TaWC2 (P63/mmc, hexagonal) by r2SCAN -> ρ_calc 15.11 g cm⁻³, atomisation energy per atom 8.03 eV/atom, density of states at the Fermi level 0.445 per eV per atom
Rb2PdI2Br4 (I4/mmm, tetragonal) by r2SCAN+rVV10 -> ρ_calc 4.70 g cm⁻³, energy relative to competing phases 7 meV/atom, atomisation energy per atom 2.72 eV/atom
PdAgCd2 (Fm-3m) by r2SCAN -> ρ_calc 10.27 g cm⁻³, energy relative to competing phases 2 meV/atom, atomisation energy per atom 2.54 eV/atom, density of states at the Fermi level 0.29 per eV per atom
CaPt2Al2 (I4/mmm, tetragonal) by PBEsol -> ρ_calc 8.70 g cm⁻³, density of states at the Fermi level 0.41 per eV per atom
gamma-CuI by r2SCAN -> ρ_calc 5.79 g cm⁻³, energy relative to competing phases 22 meV/atom, atomisation energy per atom 2.77 eV/atom; vs experimental value: density 5.63 g/cm³ (marshite), cohesive energy 125 kcal/mol (thermochemical cycle)
CsVO3 (Pbcm, orthorhombic) by r2SCAN+rVV10 -> ρ_calc 4.13 g cm⁻³, energy relative to competing phases -22 meV/atom, atomisation energy per atom 5.44 eV/atom
tsumoite (BiTe) by r2SCAN -> ρ_calc 7.45 g cm⁻³, energy relative to competing phases 11 meV/atom, atomisation energy per atom 2.49 eV/atom; vs experimental value: density 8.16 g/cm³ (tsumoite, natural mineral, directly measured)
BaGa2Ge2O8 (C2/c, monoclinic) by r2SCAN -> ρ_calc 4.44 g cm⁻³, energy relative to competing phases 16 meV/atom, atomisation energy per atom 5.14 eV/atom
Ti2In5C (P-3m1, trigonal) by r2SCAN -> ρ_calc 6.99 g cm⁻³, atomisation energy per atom 3.97 eV/atom, density of states at the Fermi level 0.39 per eV per atom
ScVC2 (P-6m2) by LDA -> ρ_calc 4.90 g cm⁻³, density of states at the Fermi level 0.39 per eV per atom
BaCuSb (P-6m2, hexagonal) by PBEsol -> ρ_calc 6.39 g cm⁻³, density of states at the Fermi level 0.16 per eV per atom
ice XI (H2O) by rev-vdW-DF2 -> ρ_calc 1.00 g cm⁻³, energy relative to competing phases -330 meV/atom; vs experimental value: density 0.92 g/cm³ (ice XI (orthorhombic))
CaTb4Si3O13 (P63) by r2SCAN -> ρ_calc 6.22 g cm⁻³, energy relative to competing phases -23 meV/atom
Li2CuB (P-3m1) by PBE -> ρ_calc 2.87 g cm⁻³, energy relative to competing phases 99 meV/atom, atomisation energy per atom 3.25 eV/atom, density of states at the Fermi level 0.26 per eV per atom
ordered Cd0.5Zn0.5Se (P3m1, trigonal) by r2SCAN+rVV10 -> ρ_calc 5.50 g cm⁻³, atomisation energy per atom 2.85 eV/atom
YAuIn (P-62m, hexagonal) by r2SCAN -> ρ_calc 9.74 g cm⁻³, energy relative to competing phases -75 meV/atom, atomisation energy per atom 4.18 eV/atom, density of states at the Fermi level 0.34 per eV per atom
LaCu2Si2 (I4/mmm) by r2SCAN+rVV10 -> ρ_calc 6.34 g cm⁻³, atomisation energy per atom 5.05 eV/atom, density of states at the Fermi level 0.278 per eV per atom
TlBaScBr6 (P21, monoclinic) by r2SCAN -> ρ_calc 4.70 g cm⁻³, energy relative to competing phases -9 meV/atom, atomisation energy per atom 3.75 eV/atom
YNiGa4 (Cmcm, orthorhombic) by r2SCAN -> ρ_calc 7.02 g cm⁻³, energy relative to competing phases 8 meV/atom, atomisation energy per atom 3.92 eV/atom, density of states at the Fermi level 0.30 per eV per atom
LiCaAs (Pnma, orthorhombic) by r2SCAN+rVV10 -> ρ_calc 3.33 g cm⁻³, atomisation energy per atom 3.54 eV/atom
LiMg2Si (F-43m, cubic) by r2SCAN -> ρ_calc 1.94 g cm⁻³, atomisation energy per atom 2.41 eV/atom, density of states at the Fermi level 0.283 per eV per atom
RbPd2Bi2 (I4/mmm) by r2SCAN -> ρ_calc 8.33 g cm⁻³, energy relative to competing phases 41 meV/atom, atomisation energy per atom 3.04 eV/atom, density of states at the Fermi level 0.52 per eV per atom
Y2NH2 (P-3m1, trigonal) by PBE -> ρ_calc 5.04 g cm⁻³, energy relative to competing phases 6 meV/atom, atomisation energy per atom 4.74 eV/atom, density of states at the Fermi level 0.32 per eV per atom
AgPO3 (P212121, orthorhombic) by r2SCAN+rVV10 -> ρ_calc 4.84 g cm⁻³, energy relative to competing phases 27 meV/atom, atomisation energy per atom 4.76 eV/atom